Calculated properties

SrAgBi(11-20) [P6<sub>3</sub>mc] (4.9 Å thick layer) was studied in HSE06 hybrid DFT (remark: doubtful: it includes the strain energy of another functional's geometry), where its E<sub>surf</sub> equals 0.65 J/m².

Within r2SCAN meta-GGA, a (010)-oriented slab of Ag<sub>2</sub>PdF<sub>4</sub> (slab thickness of about 9 Å, surface indexed in the ordered cell) is found to have an ionization potential (IP) of 6.15 eV.

Within HSE06 hybrid DFT, a neutral Au-on-Mg antisite defect (7-fold site) in Mg<sub>4</sub>NiAu<sub>2</sub> [R-3m] (vs. pure elements, 28 atoms/cell) (remark: doubtful: it includes the strain energy of another functional's geometry) is found to have a formation energy of 0.64 eV.

Fe2CoGe [F-43m] was studied in GGA-PBEsol, where its B<sub>0</sub> equals 226 GPa.

NbNiCuAl(110) [F-43m] (8.5 Å thick layer) was studied in r²SCAN+rVV10, where its E<sub>vac</sub> − E<sub>F</sub> equals 4.73 eV.

Within AM05, a P-for-O substitution in Sn<sub>2</sub>OF<sub>5</sub> [C2/m] (1 in every 4 substituted) (remark: doubtful: it includes the strain energy of another functional's geometry) is found to have an energy of substitution of 4.53 eV.

La6Cu3Zn10In2Ga9 [P2] (far pair) was studied in r2SCAN meta-GGA, where its pair interaction energy E<sub>int</sub> (negative values indicate attraction) equals 0.221 eV.

Within r2SCAN meta-GGA, a P-for-N substitution in Hf<sub>4</sub>InGaN<sub>2</sub> [P-6m2] (1 in every 8 substituted) is found to have a cell parameter a of 3.265 Å, a cell length c of 14.33 Å, an average distance from the dopant site to its 6 nearest neighbors of 2.409 Å and an atomic volume change ΔΩ/Ω<sub>0</sub> of 2.976 %.